Computed values

According to binary-encounter-Bethe (BEB) theory on G0W0 levels//ωB97X-D3(BJ), gaseous HfCl(OH)3 (name: chlorotrihydroxohafnium) (remark: not checked against measurements) has an ionization rate constant K_iz for Maxwellian electrons at T_e = 2 eV of 2.4e-16 m³/s, an ionization rate constant K_iz for Maxwellian electrons at T_e = 3 eV of 2.3e-15 m³/s, an ionization rate constant K_iz for Maxwellian electrons at T_e = 5 eV of 1.7e-14 m³/s and an ionization rate constant K_iz for Maxwellian electrons at T_e = 10 eV of 9.1e-14 m³/s.
At the optB88-vdW//rev-vdW-DF2 level, the reaction 2 Ni(EtCp)2(g) + SiH3Cl(g) → Ni2Si(s) + 4 cyclo[C(CHCH3)CHCHCHCH](g) + 3 H2(g) + HCl(g) (remark: this method missed its lab check, putting depositions too far uphill) shows a reaction energy (electronic) of 1.95 eV, a reaction free energy at 200 °C with each gas at 1 bar of -1.99 eV, a reaction free energy at 300 °C with each gas at 1 bar of -2.67 eV and a reaction free energy at 400 °C with each gas at 1 bar of -3.37 eV.
According to HISS, Si-site Co (CoSi) in disilicon dinitride oxide [Cmc2₁, orthorhombic] (overall spin moment 4 μB when the defect charge is -1, 3 μB when it is -2) (remark: such barriers missed their lab check, and real ones can be far lower) has a Marcus barrier for conduction-band electron capture by the -1 charge state of 2.45 eV.
At the r²SCAN with HSE06 band edges level, interstitial Mo in tetragonal PbTiO3 [P4mm] (remark: a lower state may be missing; less sure for a partly filled d or f shell; the host's gap is unsure) shows a (2+/1+) defect level above the top of the valence band of 1.94 eV, a (2+/1+) defect level below the bottom of the conduction band of 1.11 eV, a (1+/0) defect level above the top of the valence band of 2.21 eV and a (1+/0) defect level below the bottom of the conduction band of 0.85 eV.